DFT results

- TiSiC2 in R3m, +3.6% uniaxial strain along [0001]: LDA energy relative to the unstrained cell 15.47 meV/atom, uniaxial stress, positive in tension 12.17 GPa
- CdHgTe₂ in R3m, uniaxially strained by +4.5% along [0001], zero transverse strain: Stillinger-Weber (force field) energy relative to the unstrained cell 14.33 meV/atom, uniaxial stress, positive in tension 2.942 GPa
- ZrTa₆C₇ in R3̄m, +1.5% biaxial strain parallel to (0001), zero out-of-plane strain: PET-OMat-S (machine-learned potential) energy relative to the unstrained cell 10.55 meV/atom, mean in-plane stress, positive in tension 9.583 GPa
- Co₃PdSi₄ in R3, under biaxial strain of +2% in the (101̄0) plane: GFN1-xTB (tight binding) energy relative to the unstrained cell 6.301 meV/atom, mean in-plane stress, positive in tension 3.838 GPa